Simulation summary

Sn4In3AlSr4 (P3m1) by GGA-PBEsol => energy of formation -0.53 eV per atom
ordered PbTe0.75S0.25 (Pm-3m) by GGA-PBEsol (remark: doubtful) => shear modulus (Hill average) 27.56 GPa, Young's modulus (Hill average) 69.42 GPa, Poisson's ratio (Hill average) 0.259, longitudinal speed of sound in a polycrystal 3.226 km/s, transverse speed of sound in a polycrystal 1.839 km/s, elastic Debye temperature 192.3 K
H2MnO2 (C2/m), substitutional Co on the Mn site, substitution level 1/6 by LDA+U (remark: doubtful) => computed widest gap near the Fermi level 1.702 eV
ordered Sn0.25Si0.75 (11-20) surface (R3m), H-terminated 12.2 Å slab by LDA => electron affinity 3.84 eV
ReNbSi4 (P-1) by GGA-PBE => volume 13.9 Å³ per atom
hafnon (HfSiO4), (110) slab, 9.3 Å thick layer by HSE06@PBE => computed smallest direct gap 6.291 eV
ZnBeSe2 (R3m), neutral Zn-site vacancy, 28-site supercell, all Δμ = 0 relative to the elemental phases by r²SCAN => defect formation energy 3.48 eV
Fe2GeSi (P21), (100) surface, 9.1 Å film by GGA-PBE => net moment 0.63 μB per atom